Pb2SnTiO6 [Imm2] / PBEsol+U (remark: doubtful) / effective mass of electrons: 0.35 m_e
SnWO5 [#8], pressure: 2.5 GPa / r²SCAN / effective mass of electrons: 1.71 m_e
Ga2AlN3 [#8], (001) in-plane biaxial strain of +0.75% / PBEsol / effective mass of electrons: 0.21 m_e
Ga4SeS3 [#6] / PBEsol (remark: doubtful) / effective mass of electrons: 0.36 m_e
W2Se3Te [P3m1], -0.5% biaxial strain in the (0001) plane / r²SCAN / effective mass of electrons: 0.47 m_e
spinel CdY2S4 / PBEsol / effective mass of electrons: 0.22 m_e
Ta2O5 [#25], (001) in-plane biaxial strain of +1% / RPBE / effective mass of electrons: 0.56 m_e
PbCdS2 [#156], in the PbCdSe2 lattice / LDA / effective mass of electrons: 0.29 m_e
Sn2Pt2S7Se [Cm], -3% uniaxial strain along [100] / optB88-vdW / effective mass of electrons: 0.47 m_e
SnC [#186] / r²SCAN / effective mass of electrons: 0.09 m_e
Hf2ZrS6 [C2/m], +1% biaxial strain in the (001) plane / LDA (remark: doubtful) / effective mass of electrons: 0.59 m_e
Pb2ZrTiO6 [#99] / SCAN (remark: doubtful) / effective mass of electrons: 0.92 m_e
Ruddlesden-Popper Sr2MnO4, +1.12% shear, axes [100] and [001] / LDA (remark: doubtful) / effective mass of electrons: 0.39 m_e
Li2TaNbO6 [#148] / WC / effective mass of electrons: 0.62 m_e
In2GaAlO6 [#8] / PBE / effective mass of electrons: 0.23 m_e
β-ZnP2 / r²SCAN / effective mass of electrons: 0.30 m_e
Pb2ZrHfO6 [I4mm] / PBE / effective mass of electrons: 0.31 m_e
HfSiC2 [#156] / PBEsol / effective mass of electrons: 0.34 m_e
SrPbTi2O6 [Pmm2] / AM05+U (remark: doubtful) / effective mass of electrons: 0.72 m_e
Sc2GaAlO6 [#187], uniaxial [1-100] strain of -1.5% / r²SCAN / effective mass of electrons: 0.59 m_e
α-Si3N4 [#159], (0001) in-plane biaxial strain of +1.5% / GFN1-xTB (tight binding) / effective mass of electrons: 0.81 m_e [experiment: Si3N4 (amorphous): electron mass 0.5 m_e (film, approximate value)]
SiC [#156], uniaxial strain ∥ [0001]: +3%, transverse dimensions constant / r²SCAN / effective mass of electrons: 0.35 m_e [experiment: unstrained SiC (phase not stated): electron mass 0.6 m_e]
BaPbN2C2S2Cl2 [#6], uniaxial [010] strain of -1.6% / PBEsol / effective mass of electrons: 0.83 m_e
MgZnSiO4 [I212121], +3% shear strain between [010] and [100] / PBEsol+D3 / effective mass of electrons: 0.37 m_e